Computed values

tungsten disulphide (WS2) (P6_3/mmc, no. 194), +2.4% biaxial strain in the (0001) plane, other dimensions held | PBE+D3(BJ) | average nearest-neighbor distance 2.424 angstrom | d_min(S–first shell) 2.424 angstrom | first-shell S bond distance (max.) 2.424 angstrom
PtNi (P-6m2, no. 187) | PBEsol | net magnetization 0.53 μB per atom [experiment: PtNi (disordered, Fm-3m): saturation moment per atom 0.25 μB (disordered, vibrating sample magnetometer)]
L12 MnPt3 (Pm-3m, no. 221) | MACE-MPA-0 (machine-learned potential) | frequency of the lowest Γ-point optical mode (negative values denote imaginary frequencies) 113.9 1/cm
Ta2WGeSi4 (Pmm2) | TPSS (remark: doubtful: it includes the strain energy of another functional's geometry) | formation energy 0.00 eV per atom
ScAlN2 (P3m1, no. 156), on the lattice of ScGaN2 | PBEsol | frequency of the lowest Γ-point optical mode (negative values denote imaginary frequencies) 202.4 1/cm | average high-frequency dielectric constant 5.960
Li4Co3OF8 (Cm, no. 8), +2% biaxial strain in the (100) plane | r²SCAN+rVV10 | largest atomic spin magnetic moment 2.631 μ_B
CrFeCoSi (F-43m, no. 216), at 10 GPa | LDA (remark: doubtful) | cell volume per atom 10.1 Å3/atom
TaNb4N5 (Amm2), -1.6% biaxial strain in the (001) plane | PBEsol | cell volume per atom 10.4 Å3/atom
antifluorite magnesium stannide (Fm-3m, no. 225) | AM05 (remark: doubtful) | electronic density of states near the Fermi level (within about 0.2 eV) 0.081 states/eV per atom
vacancy-ordered double perovskite cesium hexaiodostannate, +2% uniaxial strain along [111] | PET-OMat-S (machine-learned potential) | total energy per atom referenced to zero strain 0.472 meV per atom | stress along the uniaxial loading direction (positive for tension) 0.180 GPa
lutetium tantalate (LuTaO4) (P2/c, no. 13) | mBJ | calculated band-gap energy 5.65 eV
TaGe (F-43m, no. 216) | PBEsol+SOC | cell volume per atom 24.3 Å3/atom
Ba2TiSnO6 (Fm-3m), at 3 GPa | r²SCAN+rVV10 | cell volume per atom 13.1 Å3/atom
NbRuN2 (P-6, no. 174) | PBEsol | cell volume per atom 10.8 Å3/atom
HfSSe (P3m1, no. 156), +1.5% biaxial strain in the (0001) plane | GW (G0W0 from PBE) | calculated band-gap energy 1.51 eV
LaAgSb2 (P4/nmm), -1.2% biaxial strain in the (100) plane | r²SCAN | cell volume per atom 26.4 Å3/atom